Within r²SCAN ΔSCF on HSE06 geometries, a Si atom (bonded to 3 N at 1.67 to 1.73 Å and 1 O at 1.77 Å; at the interface) in a stack of amorphous Al₂O₃/amorphous Si₃N₄ heterostructure (remark: atoms' shifts narrowly missed their lab check; one small model of the interface; the frozen core made Si's shifts 12% too large in test molecules) is found to have a core-level Si 2p binding-energy shift (relative to the mean line inside the amorphous Si3N4) of 0.97 eV.
A Cl atom (in Cl2Si; bonded to Si; one of 2 alike) of the adsorbed product of the step O-H* + O-SiCl3* → (O)2SiCl2* + HCl (earlier: SiCl4 binds at O-H and loses Cl as HCl) on OH-terminated amorphous SiO₂ (4.1 OH nm⁻²) (areal coverage of 0.69 per square nanometer) was studied in r²SCAN+rVV10 (remark: one small patch, and a learned potential made the glass; the surface is metastable, as it has a lower form; the product may have lower forms), where its bond length Cl-Si equals 2.02 Å and its height above the adsorbate-free surface's top heavy atom equals 2.1 Å.
Within rev-vdW-DF2//r²SCAN+rVV10, BH₃ adsorbed on the amorphous Al₂O₃ surface carrying 7.2 OH per square nanometre (associative (non-dissociative) adsorption at 0.90 nm⁻²) (remark: not checked against measurements; one small patch, and a learned potential made the glass; the surface is metastable, as it has a lower form; a bond of the surface opens) is found to have an adsorption energy (against half a free B2H6 molecule) of -0.54 eV.
The reaction Si-O + H2 → Si-H + H-O of one molecule with one Si-O bond in SiOCN (amorphous, 11 at% H, model formula Si₄₀O₄₀N₁₈C₁₀H₁₄) (single representative site, bond length 1.63 Å, bond angle 126° at the leaving O, nearest neighbors 2 O, 1 N and 1 C for the attacked Si and 2 Si for the leaving O) was studied in r²SCAN+rVV10 (remark: the glass is a bond-switching model), where its zero-point correction to the energy of the molecule beside the bond before it reacts (relative to the free gas and the empty glass) equals 0.08 eV.
Within RPBE ΔSCF on r²SCAN+rVV10 geometries, a C atom (bonded to 3 H and N; one of 6 alike) of intact adsorbed Al(NMe2)3 on pristine Ru(0001) (areal coverage of 0.99 per square nanometer) (remark: its lab check passed, but had no case like this) is found to have a core-level C 1s binding energy (from the Fermi level, calibrated to one measured line) of 285.39 eV.
The reaction HF(g) → HF(surface, split or whole) on wurtzite ZnO(101̄0) (initially clean) at a coverage of 3.0 HF/nm² (surface area of 1.34 nm² per cell) was studied in RPBE//r²SCAN+rVV10 (remark: not checked against measurements), where its mean reaction energy (from zero up to this coverage) equals -1.27 eV and its mean reaction energy (from 1.5 per nm² up to this coverage) equals -1.24 eV.
Within optB88-vdW//rev-vdW-DF2, conversion of the ring species cyclo[C(CCH)CHCH(O)CHCHCH]* to cyclo[C(CC)CHCH(O)CHCHCH]* with release of H* onto Mo(111) (remark: the same calculation in rev-vdW-DF2 missed its lab check) is found to have an activation barrier from the adsorbed reactant of 0.38 eV.
Aluminum on the hafnium site in m-HfO₂ (charge 0, spin 1/2, about C1 symmetry, nucleus: O with 1 Al at 2.10 Å and 2 Hf at 2.29 Å, with the most spin) was studied in PBEsol on HSE06 geometries (remark: a lower, rearranged state exists), where its isotropic ¹⁷O hyperfine coupling a equals -23.9 MHz, its axial ¹⁷O hyperfine coupling b (A∥ = a + 2b) equals -87.3 MHz, its quadrupole coupling eQVzz/h of ¹⁷O equals -8.70 MHz and its net spin on the atom (in its Voronoi cell) equals 0.603 electrons.
Within harmonic transition-state theory on optB88-vdW//rev-vdW-DF2, the reaction CH3CH2O* → CH3CHO* + H* on Cu(111) (remark: the same calculation in rev-vdW-DF2 missed its lab check on barriers) is found to have a log10 of the forward rate constant in s⁻¹ (200 °C) of 2.3, a log10 of the forward rate constant in s⁻¹ (300 °C) of 4.3, a log10 of the forward rate constant in s⁻¹ (400 °C) of 5.7 and a log10 of the backward rate constant in s⁻¹ (300 °C, per site at unit coverages) of 7.8.
wurtzite Al₀.₆₇Sc₀.₃₃N co-doped with Zn (4.17% of cation sites) and Hf (4.17% of cation sites) (zero stress, one Al₂₈Sc₁₆Hf₂Zn₂N₄₈ special quasirandom structure (SQS), single-domain) was studied in hybrid DFT (HSE06) (remark: not checked against measurements), where its elastic constant C11 equals 301 GPa, its elastic constant C12 equals 149 GPa, its elastic constant C13 equals 135 GPa, its elastic constant C33 equals 190 GPa and its elastic constant C44 equals 100 GPa.
Within r²SCAN+rVV10, SiMe2(NMe2)2 adsorbed on β-Si3N4(0001) with 6.0 NH2 and 6.0 NH per nm² (coverage 0.67 per nm², intact) (remark: not checked against measurements) is found to have an adsorption energy (negative if bound) of -0.61 eV.
bond scission in SiIN(CH₃)₂* yielding SiN(CH₃)₂* + I* on Si-terminated TiSi(210) (axes chosen so that b < c < a) was studied in harmonic transition-state theory on rev-vdW-DF2 (remark: this method missed its lab check on barriers), where its log10 of the forward rate constant in s⁻¹ (200 °C) equals 12.3, its log10 of the forward rate constant in s⁻¹ (300 °C) equals 12.3, its log10 of the forward rate constant in s⁻¹ (400 °C) equals 12.3 and its log10 of the backward rate constant in s⁻¹ (300 °C, per site at unit coverages) equals 12.4.
Within ωB97M-V/SMD//B3LYP-D4, the aqueous cleavage of the Sc-N bond of Sc(OH)2(H2O)-NHSc(OH)2(H2O) (a cluster model of ScN) by H2O2 (keeping its O-O bond) (3 extra explicit H2O, [etchant] = 1 M, incoming ligand coordinates to the metal first) (remark: this method missed its lab check; the change with temperature is unreliable; the metal has fewer neighbors than in many solids, so may react far more easily than its film; the metal may hold too few waters; ωB97M-V's barriers on metals are below measured ones; forms with a further bridge, which can be much lower, were left out) is found to have a Gibbs energy barrier at 80 °C (largest rise from the reactants or any minimum reached first) of 60.1 kJ/mol and a log10 of the Eyring rate per bond in s⁻¹ (80 °C, 1 mol/L of etchant) of 4.0.
Within DFT-PBEsol, Ca-doped tetragonal (P42/nmc) HfO₂ with Ca on 3.12% of cation sites and compensating vacancies on 1.56% of O sites (coherent with the (111) plane of the polar phase at -1% biaxial strain, in its own most stable orientation, one SQS supercell (Hf₃₁CaO₆₃)) (remark: not checked against measurements; the tetragonal cell is distorted, and is tetragonal only on average) is found to have a shortest edge of the pseudocubic cell of 5.062 Å, a middle edge of the pseudocubic cell of 5.062 Å and a longest edge of the pseudocubic cell of 5.158 Å.
the gas-phase dissociative ionization e⁻ + SnCl3(NEtMe) → SnCl2(NEtMe) + Cl⁺ + 2 e⁻ was studied in ωB97M-V//ωB97X-D3(BJ) (remark: not checked against measurements), where its thermochemical threshold energy at 0 K equals 16.29 eV.
Y on Si's site in Si2ON2 (Cmc21) was studied in DD-RSH-CAM (remark: the host's gap may be too wide; this method missed its lab check), where its transition level above valence band (+3/0) equals 1.49 eV, its transition level below conduction band (+3/0) equals 6.62 eV, its transition level above valence band (0/-1) equals 2.12 eV and its transition level below conduction band (0/-1) equals 5.98 eV.
Within CCSD(T)//ωB97X-D3(BJ), gaseous Zr(NH2)2(NMe2) (name: diamido(dimethylamido)zirconium) (remark: not checked against measurements) is found to have a vertical ionization energy of 5.61 eV, an adiabatic ionization energy of 5.57 eV, an adiabatic electron affinity of 0.31 eV and an anion vertical detachment energy of 0.51 eV.
Within hybrid DFT (HSE06), interstitial molecular O₂ in amorphous In-Ga-Zn-O with In:Ga:Zn of 3:1:1 (EF at the CBM, relative to O₂ gas) (remark: a learned potential made the glass; not checked against measurements, and a related check on crystals missed; without dispersion) is found to have a standard deviation over sites beside voids of the formation energy (charge 0) of 0.31 eV, a standard deviation over sites beside voids of the formation energy (charge -1) of 0.35 eV and a standard deviation over sites beside voids of the formation energy (charge -2) of 0.32 eV.
The band of the antisymmetric C-H stretch of CH3 bonded to Ge (2 modes per cell) at the reacting site after the step SiH3CH3(g) → SiH3* + CH3* (at neighbouring atoms of two dimers in one row (bare Ge and bare Ge)) on (001) face of silicon (2×1 structure, rest of the surface covered with H) (in-plane cell area of 2.4 nm²) was studied in DFT-PBEsol (remark: not checked against measurements; the product may have lower forms; rough, from few k-points), where its infrared intensity (per cell, summed over both in-plane directions) equals 2.9 km/mol.
Within r²SCAN + Boltzmann transport, LiPt (P-6m2) (remark: this method missed its lab check) is found to have a phonon-limited resistivity at 673 K (along a) of 7.72 μΩ cm, a phonon-limited resistivity at 673 K (along c) of 27.5 μΩ cm and a phonon-limited resistivity at 673 K (averaged over directions) of 10.2 μΩ cm.
Within LAK on r²SCAN geometries, an O atom (bonded to 3 In; 3.94 Å from the defect) at an O vacancy (charge 0; the missing O was bonded to 4 In; nearest metals In at 1.7 Å, In at 1.9 Å, In at 2.4 Å, In at 2.7 Å and In at 3.6 Å) in a-InGaZnO (In:Ga:Zn = 2:1:1) (remark: such values missed their lab check; a learned potential made the glass) is found to have a quadrupole coupling C_Q of ¹⁷O of -4.81 MHz.
Within RPBE//rev-vdW-DF2, the reaction Ta(CH3O)2N* → Ta(CH3O)N* + CH3O* on N-terminated ε-TaN(10-11) (remark: an earlier saddle may be higher) is found to have an activation barrier from the adsorbed reactant of 0.89 eV.
rock-salt MgO with 4 Be for Mg in 16 formula units (one quasi-random cell, (111) film at -1% biaxial strain, space group P1, pseudocubic axes a ≤ b ≤ c, single domain at 0 K and fixed strain) was studied in DFT (LDA) (remark: the same calculation in r2SCAN+rVV10 missed its lab check; for one orientation of the dopants; r2SCAN+rVV10 misses the rise in permittivity seen in real (Be,Mg)O films), where its mean static permittivity equals 9.76, its static permittivity normal to the film equals 9.05, its static permittivity along a equals 9.98, its static permittivity along b equals 9.32 and its static permittivity along c equals 9.97.
the gas-phase dissociative ionization e⁻ + BH(AsH3) → BH⁺ + AsH3 + 2 e⁻ was studied in PBE0-D3(BJ)//ωB97X-D3(BJ) (remark: not checked against measurements; a ground state's spin is unsure; a species has a lower, rearranged form; the neutral has a lower form), where its thermochemical threshold energy at 0 K equals 10.36 eV.